Computed values

Sr2CaUO6 [P21/c] by r2SCAN → formation energy from the elements -3.39 eV atom⁻¹
Sc6PTe5 [C2/m, No. 12] by r2SCAN → 3d-projected electron count per Sc site in the occupied bands 1.9, centroid of the occupied Sc 3d PDOS (EF = 0) -2.53 eV, 3p-projected electron count per P site in the occupied bands 4.0, centroid of the occupied P 3p PDOS (EF = 0) -3.78 eV, 5s-projected electron count per Te site in the occupied bands 1.7, centroid of the occupied Te 5s PDOS (EF = 0) -12.38 eV
SmRuAsO [P4/nmm, No. 129] by r2SCAN → 5d-projected electron count per Sm site in the occupied bands 1.4, centroid of the occupied Sm 5d PDOS (EF = 0) -4.42 eV, 4d-projected electron count per Ru site in the occupied bands 7.5, centroid of the occupied Ru 4d PDOS (EF = 0) -2.38 eV, 4s-projected electron count per As site in the occupied bands 1.6, centroid of the occupied As 4s PDOS (EF = 0) -11.70 eV
FeNi4 [I4/m, No. 87] by r2SCAN → atomic volume 10.8 Å^3/atom